With r2SCAN+rVV10 on rescaled rev-vdW-DF2 geometries, we obtain for a single Ge dopant replacing a host atom 1.8 Å under the Cu(100) surface (remark: the same calculation in rev-vdW-DF2 missed its lab check on pure metals) a reaction energy ΔE for host + Ge(s) → Ge-substituted host + Cu(s) of 0.12 eV and a ΔE_seg (this site minus the equivalent site at 5.4 Å depth) of 0.15 eV.
With BEEF-vdW on rescaled rev-vdW-DF2 geometries, we obtain for W(110) with one top-layer W atom replaced by B (remark: the same calculation in rev-vdW-DF2 missed its lab check on pure metals) a substitution energy of B for W (B referenced to gas-phase BH3 minus 3/2 H2, W to solid W) of 0.06 eV and a ΔE_seg (this site minus the equivalent site at 4.4 Å depth) of -1.71 eV.
Calculations on I-doped stepped Rh(211) (one substitutional dopant in the top plane) (I moves off-site on relaxation) with BEEF-vdW on rescaled rev-vdW-DF2 geometries (remark: the same calculation in rev-vdW-DF2 missed its lab check on pure metals) yield a substitutional formation energy E_f (μ_I from gaseous HI minus 1/2 H2, μ_Rh from bulk solid Rh) of -1.86 eV and a ΔE_seg (this site minus the equivalent site at 4.5 Å depth) of -4.22 eV.
Calculations on Mg on Ru's site in amorphous Ru37Ta37N26 (mean over sites) with PBEsol on r2SCAN geometries (remark: not checked against measurements; a learned potential made the glass; only 2 sites gave a value) yield a substitution energy relative to bulk Mg and bulk Ru of 0.49 eV.